First-principles data

DFT-r2SCAN run on Ca2NiPtP2 (Pmc21), Co in an interstitial position finished: Δμ_tot of the cell upon incorporation of a single Co atom = 0.63 Bohr magnetons